[BEEF-vdW] IrNiSi (P4/nmm): density of states within about 0.2 eV of the Fermi level = 0.822 states/eV per atom
[r²SCAN] LuCu₅ (F4̄3m): density of states within about 0.2 eV of the Fermi level = 0.539 states/eV per atom